{"compound": "F diffusion toward the surface at the Si-terminated (021) face of C49-phase TiSi2", "system": "axes a < c < b, 1.2 F atoms/nm², from its most stable site up to 2.37 Å deep to that on the surface", "method": "RPBE + harmonic transition-state theory on rescaled rev-vdW-DF2 geometries and vibrations", "remark": "not checked against measurements; the real surface would probably be partly covered by its own adatoms; a host atom moved far off its site; metastable, as a structure with a displaced host atom lies lower", "lg(k/s⁻¹) at 200 °C": 10.5, "lg(k/s⁻¹) at 300 °C": 10.9, "lg(k/s⁻¹) at 400 °C": 11.2}
{"compound": "inward diffusion of F at the Ru/Si-terminated CsCl-type RuSi(110) surface", "system": "the most weakly bound atom of an adsorbed layer of 5.5 F atoms/nm² (4 per cell), with the others left on the surface, from its most stable site on the surface to that 2.15 to 4.3 Å deep", "method": "rev-vdW-DF2 + harmonic transition-state theory", "remark": "not checked against measurements; metastable, as a structure with another adatom moved lies lower; a lower route may have been missed; a lower minimum on the outer side makes the barrier from there higher; the saddle leads to a state with a displaced host atom; the saddle leads to a state with another adatom moved", "lg(k/s⁻¹) at 200 °C": -37.5, "lg(k/s⁻¹) at 300 °C": -28.9, "lg(k/s⁻¹) at 400 °C": -22.9}
{"compound": "amorphous SiOCN with 11% H (modelled as Si40O40N18C10H14)", "system": "reaction Si-N + H2S → Si-SH + H-N of one molecule with one Si-N bond, at one 1.74 Å bond picked for a low transition state, with the attacked Si bonded to 1 O, 1 N and 2 C, and the leaving N to 1 H and 2 Si at angles of 113° and 121° to the bond", "method": "transition-state theory on r²SCAN+rVV10", "remark": "not checked against measurements; the glass is a bond-switching model; may be several orders of magnitude too high; rough, as the saddle's unstable mode wasn't resolved; the attacked bond doesn't fully break; no tunnelling or back reaction", "log₁₀ of the elementary-step rate constant in s⁻¹ once the molecule has reached the bond, at 25 °C": -0.6, "log10 of the reaction rate per bond in s⁻¹ at 25 °C, in equilibrium with the gas at 1 bar": -2.0}
{"compound": "borophosphosilicate glass (Si28B6P4O75, B:P:Si = 3:2:14)", "system": "reaction Si-O + HCl → Si-Cl + H-O of one molecule with one Si-O bond, site selected as typical, Si–O distance 1.61 Å, first shell of 4 O for the attacked Si and 2 Si for the leaving O, Si–O–Si = 147°", "method": "transition-state theory on r²SCAN+rVV10", "remark": "not checked against measurements; the glass is a bond-switching model; may be several orders of magnitude too high; the highest of 2 saddles; rough, as the saddle's unstable mode wasn't resolved; no tunnelling or back reaction", "log₁₀ of the elementary-step rate constant in s⁻¹ once the molecule has reached the bond, at 25 °C": -21.8, "log10 of the reaction rate per bond in s⁻¹ at 25 °C, in equilibrium with the gas at 1 bar": -22.6}
{"compound": "amorphous MgSiO3", "system": "reaction Mg-O + NH3 → Mg-NH2 + H-O of one molecule with one Mg-O bond, at one 1.97 Å bond picked for a low transition state, with the attacked Mg bonded to 4 O, and the leaving O to 1 Si and 2 Mg at angles of 91° and 141° to the bond", "method": "transition-state theory on r²SCAN+rVV10", "remark": "not checked against measurements; a learned potential made the glass; other bonds change too; may be several orders of magnitude too high; the search is unsure in glasses with a metal; the attacked bond doesn't fully break; no tunnelling or back reaction", "log₁₀ of the elementary-step rate constant in s⁻¹ once the molecule has reached the bond, at 25 °C": -11.8, "log10 of the reaction rate per bond in s⁻¹ at 25 °C, in equilibrium with the gas at 1 bar": -11.8}
{"compound": "nitrogen ingress at the stepped (211) face of rhodium", "system": "most weakly bound atom of a 9.9 atoms/nm² N adlayer (7 per cell), the rest remaining adsorbed, from its most stable subsurface site within 2.15 Å of the surface to its most stable site at a depth of 2.15–4.3 Å", "method": "r²SCAN+rVV10 + harmonic transition-state theory on rescaled rev-vdW-DF2 geometries and vibrations", "remark": "not checked against measurements; the slab may have a lower magnetic state; a whole plane shifted sideways, so it may depend on the slab's size", "lg(k/s⁻¹) at 200 °C": -2.6, "lg(k/s⁻¹) at 300 °C": 0.1, "lg(k/s⁻¹) at 400 °C": 2.0}
{"compound": "B diffusion into the Si-terminated ZrSi2(021) surface", "system": "axes c < a < b, 1.6 B atoms/nm², from the most stable surface site to the most stable site within 2.58 Å below the surface", "method": "BEEF-vdW + harmonic transition-state theory on rescaled rev-vdW-DF2 geometries and vibrations", "remark": "not checked against measurements; the saddle leads to a state with a displaced host atom", "lg(k/s⁻¹) at 200 °C": 0.0, "lg(k/s⁻¹) at 300 °C": 2.3, "lg(k/s⁻¹) at 400 °C": 4.0}
{"compound": "outward diffusive transport of boron at the stepped (10-15)-oriented Ru surface", "system": "1.0 at./nm² of B, subsurface-to-surface migration between the most stable sites, starting depth up to 2.15 Å", "method": "r²SCAN+rVV10 + harmonic transition-state theory on rescaled rev-vdW-DF2 geometries and vibrations", "remark": "not checked against measurements; the highest saddle may be that of a move along the surface; the saddle leads to a state with a displaced host atom", "lg(k/s⁻¹) at 200 °C": 5.2, "lg(k/s⁻¹) at 300 °C": 6.6, "lg(k/s⁻¹) at 400 °C": 7.6}
{"compound": "O in-diffusion at Ni/Si-terminated NiSi(010)", "system": "axis convention b < a < c, the least-bound O of an adlayer with θ(O) = 10.4 nm⁻² (6 per cell), other O atoms remaining on the surface, hop from the preferred site 0–2.15 Å deep to the preferred site 2.15–4.3 Å deep", "method": "BEEF-vdW + harmonic transition-state theory on rescaled rev-vdW-DF2 geometries and vibrations", "remark": "not checked against measurements; a whole plane shifted sideways, so it may depend on the slab's size; metastable, as a structure with another adatom moved lies lower", "lg(k/s⁻¹) at 200 °C": -9.7, "lg(k/s⁻¹) at 300 °C": -5.7, "lg(k/s⁻¹) at 400 °C": -3.0}
{"compound": "N in-diffusion at Al/Ru-terminated RuAl(110)", "system": "N areal density 1.3 nm⁻², from the energetically preferred site in the top 2.15 Å to that 2.15–4.3 Å below the surface", "method": "BEEF-vdW + harmonic transition-state theory on rescaled rev-vdW-DF2 geometries and vibrations", "remark": "not checked against measurements", "lg(k/s⁻¹) at 200 °C": -0.9, "lg(k/s⁻¹) at 300 °C": 1.5, "lg(k/s⁻¹) at 400 °C": 3.3}
{"compound": "amorphous SiCN:H with a hydrogen content of 21 at.% (simulation cell Si46N32C26H28)", "system": "reaction Si-N + H2 → Si-H + H-N of one molecule with one Si-N bond, attack on Si bonded to 2 N and 2 C, at one 1.94 Å bond chosen for a low-energy TS, the leaving N linking 3 Si with angles of 103° and 144° to that bond", "method": "transition-state theory on r²SCAN+rVV10", "remark": "not checked against measurements; the glass is a bond-switching model; this glass's gap and easiest reactions may be those of defects; no tunnelling or back reaction", "log₁₀ of the elementary-step rate constant in s⁻¹ once the molecule has reached the bond, at 400 °C": 6.0, "log10 of the reaction rate per bond in s⁻¹ at 400 °C, in equilibrium with the gas at 1 bar": -2.9, "log₁₀ of the elementary-step rate constant in s⁻¹ once the molecule has reached the bond, at 900 °C": 8.3, "log10 of the reaction rate per bond in s⁻¹ at 900 °C, in equilibrium with the gas at 1 bar": 1.1}
{"compound": "H out-diffusion at Al-terminated Al3Ta(110)", "system": "from the most stable absorbed state of H at depth 2.15–5 Å to that at depth ≤ 2.15 Å, at 1.4 atoms/nm², tunneling ignored", "method": "BEEF-vdW + harmonic transition-state theory on rescaled rev-vdW-DF2 geometries and vibrations", "remark": "not checked against measurements", "lg(k/s⁻¹) at 200 °C": 9.2, "lg(k/s⁻¹) at 300 °C": 9.9, "lg(k/s⁻¹) at 400 °C": 10.3}